First-principles data

| crystal | functional | remark | result |
|---|---|---|---|
| one Pt adatom at the A step of Co(0001), the step with a square microfacet | transition-state theory on RPBE | the same calculation in r2SCAN+rVV10 missed its lab check on barriers; only a scale, as the barrier is under 3 kT | single-path rate of terrace migration by hopping at 400 °C 1e+11 s⁻¹ |
| one Bi adatom at the A step of Ir(111), the step with a square microfacet | transition-state theory on RPBE with r²SCAN+rVV10's prefactor | the same calculation in r2SCAN+rVV10 missed its lab check on barriers | single-path rate of terrace migration by hopping at 25 °C 9.2e+07 s⁻¹; single-path rate of terrace migration by hopping at 100 °C 6.5e+08 s⁻¹; single-path rate of terrace migration by hopping at 250 °C 6e+09 s⁻¹; single-path rate of terrace migration by hopping at 400 °C 2.1e+10 s⁻¹ |
| isolated Mn adatom at the B-type step (triangular microfacet) on Pd(111) | transition-state theory on PBEsol | the same calculation in r2SCAN+rVV10 missed its lab check on barriers; only a scale, as the barrier is under 3 kT | single-path rate of terrace migration by hopping at 250 °C 2.2e+11 s⁻¹; single-path rate of terrace migration by hopping at 400 °C 3.7e+11 s⁻¹ |
| isolated Al adatom at the B-type step (triangular microfacet) on Ru(0001) | transition-state theory on RPBE with PBEsol's prefactor | the same calculation in r2SCAN+rVV10 missed its lab check on barriers | single-path rate of terrace migration by hopping at 25 °C 2.6e+09 s⁻¹; single-path rate of terrace migration by hopping at 100 °C 1.1e+10 s⁻¹; single-path rate of terrace migration by hopping at 250 °C 5.9e+10 s⁻¹; single-path rate of terrace migration by hopping at 400 °C 1.5e+11 s⁻¹ |
| one Ni adatom at the A step of Os(0001), the step with a square microfacet | transition-state theory on PBEsol with r²SCAN+rVV10's prefactor | the same calculation in r2SCAN+rVV10 missed its lab check on barriers | single-path rate of terrace migration by hopping at 25 °C 790000 s⁻¹; single-path rate of terrace migration by hopping at 100 °C 1.7e+07 s⁻¹; single-path rate of terrace migration by hopping at 250 °C 6e+08 s⁻¹; single-path rate of terrace migration by hopping at 400 °C 4.2e+09 s⁻¹ |